Crystal & Space group & Method & Volume [Å³ per atom] \\
\hline
Ti3Si3N8 & Pm & MACE-MPA-0+D3(BJ) (machine-learned potential) & 11.7 \\